Simulation summary

Q: What does r2SCAN+SOC give for RuRhPtAl3 (Amm2) (remark: doubtful: it includes the strain energy of another functional's geometry)?
A: The energy of formation is -1.04 eV per atom.

Q: What does r2SCAN-L give for tetragonal PtNiCoAl3 intermetallic (P4mm, no. 99)?
A: The energy of formation is -0.70 eV per atom.

Task: estimate the HSE06 result for monoclinic HfNbMo2 intermetallic (Pm, no. 6) (remark: doubtful: it includes the strain energy of another functional's geometry).
Answer: energy of formation 0.05 eV per atom

Task: estimate the r2SCAN+SOC result for orthorhombic ordered BaS0.25Se0.75 (Cmmm, no. 65).
Answer: energy of formation -2.40 eV per atom